First-principles data

compound & symmetry & case & method & remark & maximum power factor divided by relaxation time at 300 K [×10¹⁰ W/(m K² s)] & maximum power factor divided by relaxation time at 600 K [×10¹⁰ W/(m K² s)] & maximum power factor divided by relaxation time at 900 K [×10¹⁰ W/(m K² s)] \\
\hline
PbCN$_{2}$ & Pnma, No. 62 & hole carriers & HSE06+SOC & - & 33 & 70 & 98 \\
LaAsTe & Pnma, No. 62 & hole carriers & r2SCAN+SOC & The undoped crystal's own electrons and holes change the coefficient by 10 μV/K or more up to 10¹⁸ per cm³ at 300 K, up to 10¹⁹ at 600 K and up to 10²⁰ at 900 K, and the second set's often at heavier doping and lower temperature too. Those values hang on the gap, and on giving electrons and holes the same relaxation time. r2SCAN usually makes a gap too narrow. HSE06 gives these bands a gap of 0.39 eV & 11 & 21 & 29 \\